Mn(OH)Br [C2/m] was studied in r²SCAN+rVV10, where its net magnetic moment μ equals 0.0 μ_B/atom.
MnPdF6 [Fm-3m] was studied in r²SCAN+U, where its net magnetic moment μ equals 0.6 μ_B/atom.
Cs2F5HgRb [P4mm, tetragonal] was studied in r²SCAN, where its net magnetic moment μ equals 0.0 μ_B/atom.
Within r²SCAN+U, Ba2CeMoO6 [I4/m, tetragonal] is found to have a net magnetic moment μ of 0.0 μ_B/atom.
Within GGA-PBE, HfSe2 [P6_3mc, hexagonal] is found to have a net magnetic moment μ of 0.0 μ_B/atom.
Hf7N4O8 [P1, triclinic] was studied in r²SCAN+rVV10, where its net magnetic moment μ equals 0.0 μ_B/atom.
Within r²SCAN, BRhY [P-6m2, hexagonal] is found to have a net magnetic moment μ of 0.0 μ_B/atom.
Within r²SCAN+rVV10, BaBi2S4 [R-3m, rhombohedral] is found to have a net magnetic moment μ of 0.0 μ_B/atom.
Within HSE, β-GaHO2 is found to have a net magnetic moment μ of 0.0 μ_B/atom.
Within r²SCAN+rVV10, MgMnN3P [Cc, monoclinic] is found to have a net magnetic moment μ of 0.0 μ_B/atom.
CoFe3O6 [Cm, monoclinic] was studied in HSE, where its net magnetic moment μ equals 0.1 μ_B/atom.
Within r²SCAN+rVV10, O3PbRb4 [Pbca, orthorhombic] is found to have a net magnetic moment μ of 0.0 μ_B/atom.
Within r²SCAN+rVV10, AsBeNaPt2 [I4/mmm, tetragonal] is found to have a net magnetic moment μ of 0.0 μ_B/atom.
Mn2FeSb2 [Ibam] was studied in r²SCAN, where its net magnetic moment μ equals 1.2 μ_B/atom.
Within GGA-PBEsol, PaOs2IrB2 [Cmmm] is found to have a net magnetic moment μ of 0.0 μ_B/atom.
Fe2ScTa [Fm-3m, cubic] was studied in r²SCAN+rVV10, where its net magnetic moment μ equals 0.0 μ_B/atom.